With r2SCAN, we obtain for the V_Al× defect (next to 8 Ag and 4 Al) in Al5Ag6 [#8] (33 atoms per supercell) a DOS near E_F (about ±0.4 eV) of 0.296 states/eV per atom.